First-principles data

Formula  Symmetry  System  Theory  Result
tetragonal Zr8Au(1 0 0) surface  No. 139  film thickness 9.6 Å  r2SCAN meta-GGA  mean distance to the nearest neighbour 2.975 Å; distance between the film's outermost nuclei 7.811 Å; shortest distance between two atoms 2.767 Å
tetragonal YMn2B2(1 0 0) surface  No. 139  film thickness 5.1 Å  DFT (PBEsol)  mean distance to the nearest neighbour 2.161 Å; distance between the film's outermost nuclei 3.461 Å; shortest distance between two atoms 1.880 Å
Ba2MgAu6Al  R-3m  (10-10) surface, 7.9 Å film  r2SCAN meta-GGA  mean distance to the nearest neighbour 2.730 Å; distance between the film's outermost nuclei 7.208 Å; shortest distance between two atoms 2.504 Å
rhombohedral LiInSe2 (lithium indium selenide)  No. 166  (11-20) facet, film thickness 11.7 Å  r2SCAN meta-GGA  mean distance to the nearest neighbour 2.611 Å; distance between the film's outermost nuclei 10.27 Å; shortest distance between two atoms 2.513 Å
Hf5Zn3  P4/mmm  (110) surface, 9.0 Å film  r2SCAN meta-GGA  mean distance to the nearest neighbour 2.825 Å; distance between the film's outermost nuclei 7.080 Å; shortest distance between two atoms 2.783 Å
tetragonal SmCu2Sn2(1 0 0) surface  No. 129  film thickness 6.6 Å  DFT (PBEsol)  mean distance to the nearest neighbour 2.657 Å; distance between the film's outermost nuclei 5.150 Å; shortest distance between two atoms 2.436 Å
Ti2Cr2C3  C2/m  (001) surface, 9.6 Å film  DFT (PBEsol)  mean distance to the nearest neighbour 1.949 Å; distance between the film's outermost nuclei 7.924 Å; shortest distance between two atoms 1.837 Å
HfSSe  C2/m  sheet, 5 layers  r²SCAN+D3(BJ)  mean distance to the nearest neighbour 2.581 Å; height between the outermost atoms 27.52 Å; mean spacing of the layers 6.079 Å
tetragonal LaPd5Al2(1 0 0) surface  No. 139  film thickness 4.2 Å  r2SCAN meta-GGA  mean distance to the nearest neighbour 2.592 Å; distance between the film's outermost nuclei 2.467 Å; shortest distance between two atoms 2.498 Å
orthorhombic Ta6W5Ru(0 0 1) surface  No. 71  film thickness 13.6 Å  r2SCAN meta-GGA  mean distance to the nearest neighbour 2.744 Å; distance between the film's outermost nuclei 11.28 Å; shortest distance between two atoms 2.706 Å
tetragonal Fe5Sb4(1 1 0) surface  No. 87  film thickness 6.5 Å  DFT (PBEsol)  mean distance to the nearest neighbour 2.478 Å; distance between the film's outermost nuclei 4.776 Å; shortest distance between two atoms 2.341 Å
Sc2Zr3C4  C2/m  (001) surface, 14.1 Å film  r2SCAN meta-GGA  mean distance to the nearest neighbour 2.252 Å; distance between the film's outermost nuclei 12.38 Å; shortest distance between two atoms 2.179 Å
tetragonal MoCu(1 1 0) surface  No. 123  film thickness 3.6 Å  r2SCAN meta-GGA  mean distance to the nearest neighbour 2.435 Å; distance between the film's outermost nuclei 1.633 Å; shortest distance between two atoms 2.427 Å
tetragonal NbTe4 (niobium tetratelluride)  No. 124  (1 0 0) facet, film thickness 6.5 Å  r2SCAN meta-GGA  mean distance to the nearest neighbour 2.853 Å; distance between the film's outermost nuclei 4.330 Å; shortest distance between two atoms 2.842 Å
hexagonal CaMg3(10-11) surface  No. 194  film thickness 15.7 Å  r2SCAN meta-GGA  mean distance to the nearest neighbour 3.191 Å; distance between the film's outermost nuclei 14.90 Å; shortest distance between two atoms 3.050 Å
HfIrSn  -  thin film exposing the (110) face, thickness ~9 Å, Co replacing the outermost Ir atoms  DFT (PBEsol)  mean distance to the nearest neighbour 2.540 Å; height between the outermost atoms 6.520 Å; distance from a replaced site to the nearest atom of the rest of the film 2.442 Å